DFT results

Within PBEsol, polar orthorhombic (Pca21) HfO2 with Cr on 18.8% of the cation sites and compensating vacancies on 4.69% of the O sites (0 GPa, Hf26Cr6O61 quasirandom supercell, single configuration, single domain, 1-axis on the long axis, 3-axis on the polarization vector as defined from cubic fluorite) (remark: not checked against measurements) is found to have an elastic modulus C11 of 277 GPa, an elastic modulus C22 of 337 GPa, an elastic modulus C33 of 322 GPa, an elastic modulus C23 of 102 GPa, an elastic modulus C13 of 83 GPa and an elastic modulus C12 of 114 GPa.
Within r2SCAN, polar orthorhombic (Pca21) ZrO2 ((101) film at +3% biaxial strain, single domain, axis 1 the long one and 3 along the polarization as counted from fluorite) (remark: not checked against measurements) is found to have an elastic modulus C11 of 120 GPa, an elastic modulus C22 of 305 GPa, an elastic modulus C33 of 333 GPa, an elastic modulus C23 of 63 GPa, an elastic modulus C13 of -1 GPa and an elastic modulus C12 of -25 GPa.
Within LDA, 6.25 cat% Y-doped polar orthorhombic ZrO2 (Pca21) with charge-compensating vacancies on 1.56% of the oxygen sites and dopants sequentially filling neighboring cation layers perpendicular to the c axis (fully relaxed (zero stress), Zr30Y2O63 supercell, single ferroelectric domain, Voigt axes 1 ∥ long lattice vector and 3 ∥ P counted from fluorite) (remark: not checked against measurements) is found to have an elastic modulus C11 of 366 GPa, an elastic modulus C22 of 410 GPa, an elastic modulus C33 of 406 GPa, an elastic modulus C23 of 147 GPa, an elastic modulus C13 of 128 GPa and an elastic modulus C12 of 163 GPa.
wurtzite AlN with Ca on 8.33% of the cation sites and Hf on 8.33% of the cation sites ((0001) film at +3% biaxial strain, one quasi-random Al40Ca4Hf4N48 cell, single domain) was studied in LDA (remark: not checked against measurements), where its elastic modulus C11 equals 290 GPa, its elastic modulus C12 equals 116 GPa, its elastic modulus C13 equals 118 GPa, its elastic modulus C33 equals 198 GPa and its elastic modulus C44 equals 112 GPa.